First-principles data

hybrid DFT (HSE06) run on pentatantalum trisilicide (space group Fmmm, orthorhombic), Cd_Ta (4-fold site), 1-in-20 replacement finished: DOS within ~0.4 eV of EF = 0.300 states/eV per atom